{"formula": "orthorhombic AlLuPd", "sg": "Pnma", "case": "uniaxial strain ∥ [001]: -3%", "xc": "PET-OMAD-S (machine-learned potential)", "volume [Å³/atom]": 18}
{"formula": "Cd2Sn3O8", "sg": "C2/m", "xc": "RS-DDH", "computed band gap [eV]": 3.4}
{"formula": "rhombohedral BInSb2", "sg": "R3m", "xc": "DFT-LDA", "lowest optical phonon at the zone centre (negative if imaginary) [cm⁻¹]": 40.79}
{"formula": "orthorhombic Cu2SnTe3", "sg": "Cmc2_1", "case": "+1% (001) biaxial strain", "xc": "DFT (PBEsol)", "density of states within about 0.4 eV of the Fermi level [states/eV per atom]": 0.346, "energy relative to the unstrained cell [meV/atom]": 1.404, "mean in-plane stress, positive in tension [GPa]": 0.912}
{"formula": "rhombohedral rubidium bromide", "sg": "R3m", "case": "keeping the RbCl lattice", "xc": "r2SCAN meta-GGA", "hole mass (harmonic mean over directions) [m_e]": 1.286}
{"formula": "trigonal ordered WS0.5Se1.5", "sg": "P3m1", "xc": "HSE06+D3(BJ)", "remark": "doubtful: it includes the strain energy of another functional's geometry", "energy relative to the Imm2 order [meV/atom]": 2.779}
{"formula": "Ga4Al3N4As3", "sg": "Imm2", "xc": "HSE06 hybrid DFT", "density of states within about 0.4 eV of the Fermi level [states/eV per atom]": 0.056}
{"formula": "orthorhombic Ca2Ga4Na", "sg": "Immm", "case": "-2.25% (100) biaxial strain", "xc": "MACE-MPA-0 (machine-learned potential)", "remark": "doubtful: it relaxed to a cell whose proportions differ from the given one's by over 8%", "volume [Å³/atom]": 24}
{"formula": "rhombohedral AlNb3TiW3", "sg": "R3", "case": "uniaxial strain ∥ [11-20]: -0.75%", "xc": "r2SCAN+D3(BJ)", "density of states within about 0.2 eV of the Fermi level [states/eV per atom]": 0.555}
{"formula": "orthorhombic HfLiNO", "sg": "Pmmn", "xc": "PBE0-1/3", "computed smallest direct gap [eV]": 4.557}
{"formula": "tetragonal Ag2BeGeS4", "sg": "I-42m", "xc": "DFT-LDA", "mean electron mass [m_e]": 0.16}
{"formula": "orthorhombic Au3In2", "sg": "Fddd", "xc": "DFT (PBEsol)", "remark": "doubtful: it relaxed to a cell whose proportions differ from the given one's by over 8%", "density of states within about 0.2 eV of the Fermi level [states/eV per atom]": 0.292}
{"formula": "tetragonal ordered Cs0.5Rb1.5PdH4", "sg": "P-4", "case": "at 4 GPa", "xc": "DFT-LDA", "computed band gap [eV]": 2.9}
{"formula": "A15 SnV3", "sg": "Pm-3n", "case": "-1.5% (111) biaxial strain", "xc": "r2SCAN+SOC", "remark": "doubtful: the average over energy may be far from the value at the Fermi level itself, and can even change the other way", "density of states within about 0.2 eV of the Fermi level [states/eV per atom]": 1.350}
{"formula": "trigonal CoNiPt", "sg": "P3m1", "case": "+1.5% (11-20) biaxial strain", "xc": "DFT (PBEsol)", "density of states within about 0.2 eV of the Fermi level [states/eV per atom]": 1.202, "mean Fermi velocity [10⁵ m/s]": 3.201, "spin polarisation near the Fermi level [%]": -70.82, "largest spin moment on one atom [μB]": 1.840, "energy relative to the unstrained cell [meV/atom]": 7.788, "mean in-plane stress, positive in tension [GPa]": 6.671}
{"formula": "MgHg3Te4", "sg": "P-4m2", "xc": "TASK", "hole mass (harmonic mean over directions) [m_e]": 0.149}
{"formula": "Ti3Pd2PtGe2Si", "sg": "Amm2", "xc": "OFR2", "computed band gap [eV]": 0.0}
{"formula": "triclinic Ba7Cd2Li2O40P12", "sg": "P-1", "xc": "vdW-DF-cx", "computed smallest direct gap [eV]": 4.166}
{"formula": "tetragonal Ag2AlZn5", "sg": "I4/mmm", "case": "initial symmetry I4/mmm", "xc": "r2SCAN meta-GGA", "energy of formation [eV/atom]": 0.0}
{"formula": "orthorhombic xenon", "sg": "Fmmm", "xc": "PET-OMat-S+D3(BJ) (machine-learned potential)", "volume [Å³/atom]": 68}
{"formula": "tetragonal ClO4Sb2Y", "sg": "P4/mmm", "xc": "PBEsol+SOC", "hole mass (harmonic mean over directions) [m_e]": 0.721}
{"formula": "monoclinic AgAlS4Sn", "sg": "C2", "xc": "PET-OMAD-S (machine-learned potential)", "lowest optical phonon at the zone centre (negative if imaginary) [cm⁻¹]": 34.42}
{"formula": "tetragonal CuNb", "sg": "P4/mmm", "xc": "LAK", "energy of formation [eV/atom]": 0.1}
{"formula": "ZrCoZn5", "sg": "P4/mmm", "case": "-2.4% biaxial strain in the (001) plane", "xc": "PBEsol+DMFT", "computed band gap [eV]": 0.0}
{"formula": "tetragonal CsO4Rb2Tc", "sg": "I-4", "xc": "DFT (PBEsol)", "volume [Å³/atom]": 22}
{"formula": "monoclinic Li2ScSe4Y", "sg": "P2/m", "xc": "PBE0", "computed smallest direct gap [eV]": 2.812}
{"formula": "orthorhombic La4Pt3Zn", "sg": "Pmm2", "xc": "v2-sregTM", "density of states within about 0.2 eV of the Fermi level [states/eV per atom]": 0.825}
{"formula": "alpha-sodium cobalt oxide", "case": "uniaxial strain ∥ [1-100]: -0.5%", "xc": "DFT (PBEsol)", "remark": "doubtful", "mean electron mass [m_e]": 1.06}
{"formula": "tetragonal C4MoZr4", "sg": "I4/m", "xc": "r2SCAN meta-GGA", "volume [Å³/atom]": 14}
{"formula": "monoclinic O9Si4Sn", "sg": "C2", "case": "at 4.5 GPa", "xc": "GW (G0W0@r2SCAN)", "computed smallest direct gap [eV]": 5.420}
{"formula": "tetragonal ordered In0.75Ga0.25As", "sg": "I4/mmm", "case": "-1.6% (001) biaxial strain", "xc": "r2SCAN meta-GGA", "lattice constant a [Å]": 5.527, "lattice constant c [Å]": 11.29, "density [g/cm³]": 6.875, "mean distance to the nearest neighbour [Å]": 2.725, "shortest distance from Ga to its first shell of neighbours [Å]": 2.659, "longest distance from Ga to its first shell of neighbours [Å]": 2.763}
{"formula": "hexagonal AsFeHf", "sg": "P-62m", "xc": "HSE06 hybrid DFT", "remark": "not the ground state; doubtful", "volume [Å³/atom]": 16}